Q: What does PET-OMat-S (machine-learned potential) give for the (110) surface of PdNiGe2 (space group Pmm2) (9.7 Å film)?
A: The surface energy σ is 0.61 J m⁻².

Task: estimate the DFT (PBE) result for an ordered In0.6Ga0.4P0.6As0.4(010) slab (space group Cm, monoclinic) (8.3 Å film).
Answer: surface energy σ 0.52 J m⁻²